Task: estimate the MS1 result for Ga substituting for As in Ag3AsO4 (P-43n) (1 in 4).
Answer: N(E) within ~0.4 eV of E$_F$ 0.428 states/eV per atom

Q: What does DFT (r2SCAN) give for the (100) surface of Ta5Cr (C2/m) (9.7 Å film)?
A: The E$_{vac}$ − E$_F$ is 3.91 eV.

Task: estimate the DFT (PBEsol) result for a Co$_5$Ge$_3$(10$\bar{1}$1) slab (P6$_3$/mcm) (3.7 Å slab).
Answer: N(E) within ~0.2 eV of E$_F$ 1.195 states/eV per atom, spin polarization near the Fermi level -54.64 % and maximum atom-resolved spin moment 1.660 Bohr magnetons

Task: estimate the HISS result for the (100) surface of CaAu2In2 (I4/mmm) (8.6 Å film) (remark: doubtful: it includes the strain energy of another functional's geometry).
Answer: γ$_{surf}$ 0.76 J m⁻²

Q: What does DFT (PBEsol) give for a neutral Hf vacancy in Hf2PdH2 (I4/mmm) (25-atom cell)?
A: The N(E) within ~0.4 eV of E$_F$ is 0.527 states/eV per atom.

Q: What does hybrid DFT (HSE06) give for Ba$_4$MgIn (P4/mmm) (remark: doubtful: it includes the strain energy of another functional's geometry)?
A: The formation energy is -0.21 eV atom⁻¹.

Task: estimate the r2SCAN+rVV10 result for Pd substituting for Pt in Zr3Pt2AuAl3 (P31m) (1 in 6).
Answer: substitution energy 0.99 eV

Task: estimate the hybrid DFT (HSE06) result for an Y$_2$PdGe(010) slab (P2$_1$/m) (12.8 Å slab) (remark: doubtful: it includes the strain energy of another functional's geometry).
Answer: γ$_{surf}$ 1.32 J m⁻²

Task: estimate the N12 result for Sr$_2$P$_2$O$_7$ (C2/m).
Answer: m$_e$* 0.52 mₑ

Q: What does hybrid DFT (HSE06) give for a neutral Hf-on-Nb antisite in HfNbN2 (Pbcm) (32-atom cell, from the pure elements) (remark: doubtful: it includes the strain energy of another functional's geometry)?
A: The formation enthalpy is -0.97 eV.

Q: What does TASK give for BaSrMgH$_6$ (P3m1)?
A: The strong-absorption edge at α = 10 × 10⁴ cm⁻¹ is 5.099 eV, the optical reflectance for 589 nm light is 9.794 %, the n(589 nm) is 1.911, the 589 nm extinction coefficient is 0.000, the n(193 nm) is 2.391 and the 193 nm extinction coefficient is 1.062.

Q: What does HSEsol give for a Cu$_7$In$_6$(10$\bar{1}$1) slab (R$\bar{3}$m) (13.3 Å slab)?
A: The theoretical band gap E$_g$ is 0.00 eV.

Task: estimate the DFT (r2SCAN) result for zinc on the gallium site in ZrAuGaSn (Pmmm) (1 of 8 replaced).
Answer: lattice parameter a 4.068 Å, length of lattice vector b 4.271 Å, lattice constant c 4.431 Å, mean distance between the dopant and its 12 nearest neighbours 2.978 Å and per-atom volume change ΔV/V$_0$ -0.183 %

Q: What does DFT (PBEsol) give for niobium on the vanadium site in V$_2$NAs (P6$_3$/mmc) (1 of 16 replaced)?
A: The substitution energy is 0.23 eV.

Q: What does DFT (r2SCAN) give for a V$_2$FePt$_6$(10$\bar{1}$0) slab (P$\bar{6}$2m) (12.7 Å slab) (remark: not the ground state)?
A: The E$_{vac}$ − E$_F$ is 5.02 eV.

Q: What does HSE12 give for a Cd$_3$HgS$_2$Se$_2$(11$\bar{2}$0) slab (R3m) (10.5 Å slab)?
A: The E$_{vac}$ − E$_{CBM}$ is 4.22 eV.

Q: What does DFT (r2SCAN) give for CsGaCl$_3$ (P$\bar{1}$)?
A: The theoretical band gap E$_g$ is 4.33 eV.

Q: What does DFT (PBEsol) give for Ta5Nb4Ru (P4/mmm)?
A: The formation energy is -0.10 eV atom⁻¹.

Q: What does DFT (r2SCAN) give for germanium on the oxygen site in antifluorite Li$_2$O (1 of 16 replaced)?
A: The substitution energy is 10.69 eV.

Task: estimate the HSE06+D3(BJ) result for Pd$_2$S$_3$ (Pmmn).
Answer: theoretical largest E$_g$ near the Fermi energy 1.074 eV and theoretical ε(lowest unoccupied) − ε(highest occupied) 1.074 eV

Q: What does r2SCAN+SOC give for a neutral palladium antisite on the titanium site in Ti$_6$IrPd (Pm$\bar{3}$) (32-atom simulation cell)?
A: The N(E) within ~0.4 eV of E$_F$ is 1.174 states/eV per atom.

Q: What does DFT (r2SCAN) give for C substituting for P in Na3Sr3P2Sb (P31m) (1 in 6)?
A: The total spin magnetic moment of the cell is 1.001 Bohr magnetons and the maximum atom-resolved spin moment is 0.429 Bohr magnetons.

Task: estimate the DFT (r2SCAN) result for W$_2$Pt$_2$AgAu (Imma).
Answer: formation energy -0.13 eV atom⁻¹

Task: estimate the r2SCAN+rVV10 result for a neutral Sn vacancy (next to 2 S and 4 Se) in HfSn3S6Se2 (Pm) (24-atom cell).
Answer: theoretical ε(lowest unoccupied) − ε(highest occupied) 0.000 eV

Q: What does DFT-LDA give for the (0001) surface of Mg4PdAu2 (R-3m) (7.3 Å film) (remark: doubtful: it includes the strain energy of another functional's geometry)?
A: The γ$_{surf}$ is 0.92 J m⁻².

Task: estimate the hybrid DFT (HSE06) result for CoPtO3 (Cmmm).
Answer: net magnetization 0.40 Bohr magnetons per atom

Task: estimate the hybrid DFT (HSE06) result for Zr$_2$NiS$_4$ (Cm).
Answer: theoretical band gap E$_g$ 0.80 eV

Task: estimate the hybrid DFT (HSE06) result for RbKScSbTe$_4$ (P2/m) (remark: doubtful).
Answer: direction-averaged hole mass m$_h$ (harmonic mean) 0.322 mₑ

Q: What does hybrid DFT (HSE06) give for Cl substituting for O in Ba2RuInO6 (Fm-3m) (1 in 18) (remark: not the ground state; doubtful)?
A: The theoretical largest E$_g$ near the Fermi energy is 1.425 eV.

Q: What does PET-OMat-S (machine-learned potential) give for SbAsP6 (R3)?
A: The bulk modulus B is 32 GPa.

Task: estimate the hybrid DFT (HSE06) result for a neutral lithium interstitial defect in FrAsTeO$_6$ (P312) (27-atom simulation cell).
Answer: theoretical largest E$_g$ near the Fermi energy 3.825 eV and theoretical ε(lowest unoccupied) − ε(highest occupied) 0.000 eV

Q: What does DFT (PBEsol) give for Zr$_6$CuGaGe (P$\bar{6}$)?
A: The cell volume per atom is 19.5 Å³ per atom.